formula	system	theory	remark	Bader effective charge of ruthenium in the ground state [e]	q_Bader(Ru) with the core hole (hole charge included) [e]	peak-to-peak variation of the initial-state ruthenium 3d5/2 shift among like atoms [eV]
bare Ru(0001)	surface Ru atom (bonded to H and 9 Ru, and to C of the adsorbate; level with the adsorbate-free surface's top heavy atom; one of 3 alike) beside reacted GaEt3 (split into C2H5Ga (on Ru) and 2 × C2H5 (on Ru)), coverage 0.99 per nm²	r2SCAN on r2SCAN+rVV10 geometries	other products may be lower	0.05	-0.23	0.12